DFT results

According to r2SCAN+rVV10, a top Al atom (originally bonded to 3 O) carrying 3 Cl (the surface has 3 H on its O atoms) on bare a-Al₂O₃ (simulation cell with a 1.11 nm² cross-section parallel to the surface) (remark: a state may be metastable; one patch of a glass that a learned potential made) has a q_Bader(Al) of 2.53 e, a total ligand charge from Bader analysis of -2.49 e, a Δz(Al), outward positive of 0.75 Å, a bond length from the Al atom to its nearest bonded surface atom of 1.78 Å and a number of remaining Al–surface bonds of 2.
At the r2SCAN+rVV10 level, the added Al atom (originally bonded to 5 F) carrying 2 NMe2 (the surface has 2 F fewer) on α-AlF₃(011̄2) + 1 AlF₃ (simulation cell with a 1.92 nm² cross-section parallel to the surface) shows a q_Bader(Al) of 2.58 e, a total ligand charge from Bader analysis of -1.52 e, a Δz(Al), outward positive of 0.08 Å, a bond length from the Al atom to its nearest bonded surface atom of 1.90 Å and a number of remaining Al–surface bonds of 2.